First-principles data

Mn2Fe2Co (space group Cm) | HISS | density of states within about 0.4 eV of the Fermi energy 0.626 states/eV per atom